First-principles data

With r²SCAN, we obtain for WS2 [Pa-3, no. 205] (under an applied pressure of 0.5 GPa) (remark: doubtful: it includes the strain energy of another functional's geometry) a H − H(R3m) of 696.7 meV per atom.
With PBEsol, we obtain for TaNaS3 [C2/m, no. 12] (under an applied pressure of 2 GPa) a H − H(R3m) of -148.9 meV per atom.